DFT results

[HSE06] Y6AlSe4 [Cmcm]: computed E_gap = 0.00 eV